Computed values

CaAlNbO₅ (Cc, no. 9); at 0 K, r2SCAN; largest clamped electro-optic coefficient: 88.27 pm/V; constant-strain EO figure of merit n³r in the most favorable direction: 744.3 pm/V; maximum ratio of clamped n³r to the dielectric constant in the field direction: 8.94 pm/V